DFT results

Compound & System & Theory & Remark & Result \\
\hline
InP:Te (F-43m, [Te] = 1.2×10²¹ cm⁻³, 6.25% of the P sublattice) & neutral dopants in a periodic supercell, lattice constants fixed at the undoped r2SCAN+rVV10 values, without SOC & LAK on r2SCAN geometries & not checked against measurements & VBM shift upon doping, with host-core alignment -0.071 eV; Bloch spectral weight of the VB edge 99 %; percentage contribution of tellurium to the valence band maximum (VBM) 5.9 %; host-core-aligned shift of the conduction band minimum (CBM) with doping -0.050 eV; spectral weight retained by the conduction band edge 92 %; tellurium character of the conduction band edge 1.3 % \\
InP (F-43m) with C on 6.25% of the P sites (1.2×10²¹ cm⁻³) & periodic array of neutral dopants, at the undoped r2SCAN+rVV10 lattice, no spin-orbit coupling & LAK on r2SCAN geometries & not checked against measurements & VBM shift upon doping, with host-core alignment 0.091 eV; Bloch spectral weight of the VB edge 98 %; percentage contribution of carbon to the valence band maximum (VBM) 5.7 %; host-core-aligned shift of the conduction band minimum (CBM) with doping -0.141 eV; spectral weight retained by the conduction band edge 94 %; carbon character of the conduction band edge 4.5 % \\